reaction Mo(HN(CH3)2)(N(CH3)2)3(NH2)* → Mo(N(CH3)2)3(NH2)* + HN(CH3)2* on Mo/N-terminated β-Mo2N(001) by r2SCAN+rVV10//rev-vdW-DF2 (remark: the same calculation in rev-vdW-DF2 missed its lab check; may include the slab's own magnetism; the barrier may be too low, as DFT didn't follow the whole path) → forward barrier E_a,fwd, referenced to the adsorbed reactant 0.80 eV
bare h-La₂O₃(0001), surface O atom (bonded to O and 4 La; 2.1 Å below the adsorbate-free surface's top heavy atom) beside reacted SF6 (split into F4S (on La) and 2 × F (on La)), adsorption density 0.83 nm⁻² by r2SCAN on r2SCAN+rVV10 geometries (remark: other products may be lower; a little less sure, as it converged slowly) → final-state Bader charge of O, including the core-hole charge -0.44 e
2,4-pentanedione (enol form) adsorbed on the bare (110) surface of GaP, molecular adsorption, coverage 0.80 nm⁻² by r2SCAN+rVV10 (remark: this method missed its lab check) → binding energy to the surface (negative if bound) -1.16 eV
interstitial O near the interface of amorphous Al2O3 on amorphous InGaZn4O7, 4.4 Å into the amorphous Al2O3 from interface 1, bonded to 3 Al at charge +2, bonded to 4 Al at charge -2, Fermi level at the VBM of amorphous InGaZn4O7, against O2 molecules by HSE06 (remark: one site in one model; not checked against measurements) → formation energy (q = -1) 3.17 eV, formation energy (q = -2) 3.99 eV
otherwise bare Ge(001)-(2×1), reaction SiHCl2* → SiHCl* + Cl* (decomposition of an adsorbed fragment; the group's Cl moves to a surface Ge atom that is three or more bonds from its site, and its Si atom bonds to a surface Ge atom that is two bonds from its site) at the two atoms of one dimer (Ge-SiHCl2 and Ge-H), slab model with a 2.56 nm² lateral cell by RPBE//r2SCAN+rVV10 (remark: r2SCAN+rVV10 missed its lab check on barriers; a state with two lone dangling bonds may have a lower, spin-polarized form; the reference surface relaxed to a lower form) → barrier height 1.21 eV, reverse reaction barrier 0.49 eV
the reaction AlI* → Al* + I* on Al/Co-terminated CoAl(110) precovered with 6.6 O per nm², 0.91 nm² cell by harmonic transition-state theory on RPBE//rev-vdW-DF2 (remark: any barrier to entering the layer is left out) → log10(s_r) at 300 °C, with s_r the reactive sticking coefficient without blocking by the layer 0.0
clean (101̄0) surface of β-Si₃N₄, surface N atom (bonded to N and 2 Si; 0.1 Å below the adsorbate-free surface's top heavy atom; one of 2 alike) beside intact adsorbed O3, adsorption density 0.76 nm⁻² by r2SCAN ΔSCF on r2SCAN+rVV10 geometries (remark: its lab check passed, but had no case like this; a bond of the surface opens) → N 1s initial-state shift vs. the substrate line 0.78 eV
amorphous Al2O3 with 7.2 OH per nm², O atom (bonded to C and Hf; one of 3 alike) of intact adsorbed Hf(OEt)4, coverage 0.45 per nm² by r2SCAN+rVV10 (remark: one small patch, and a learned potential made the glass; the surface is metastable, as it has a lower form; a bond of the surface opens) → d(O–C) 1.41 Å, d(O–Hf) 2.00 Å, vertical position with respect to the top non-H surface atom prior to adsorption 0.0 Å
amorphous Ga-Zn oxide (Ga:Zn = 1:5), Zn atom (bonded to 4 O; 2.92 Å from the defect) at an O vacancy (charge 0; the missing O was bonded to 4 Zn; nearest metals Zn at 1.5 Å, Zn at 1.7 Å, Zn at 2.4 Å, Zn at 2.9 Å and Zn at 3.0 Å) by r2SCAN (remark: not checked against measurements; a learned potential made the glass; includes a lasting rearrangement of the glass; with the core hole its sign may differ) → initial-state chemical shift of the Zn 1s binding energy from its mean in the defect-free film 0.54 eV, initial-state Zn 1s core-level binding energy shift relative to the same atom in the defect-free structure 0.85 eV
gas-phase dissociative ionization e⁻ + SnMe2(NMe2) → SnMe(NMe2) + CH3⁺ + 2 e⁻ by CCSD(T)//ωB97X-D3(BJ) (remark: not checked against measurements) → thermodynamic energy threshold E_thr at 0 K 10.97 eV
vacancy-compensated La-doped Pca2₁ HfO₂ (La on 6.25% of cation sites, vacancies on 1.56% of O sites) with the dopants filling adjacent cation planes normal to b in turn, stress-free Hf₃₀La₂O₆₃ supercell, lowest-barrier unconstrained polarization reversal pathway found in 32 f.u. by PBEsol (remark: not checked against measurements) → polarization reversal barrier 47.2 meV per formula unit
gaseous GaCl(NMe3), name: chloro(trimethylamine)gallium by binary-encounter-Bethe (BEB) theory on Hartree-Fock orbitals with an ωB97M-V threshold (remark: this method missed its lab check) → maximum total electron ionization cross section σ_max 16.8 Å²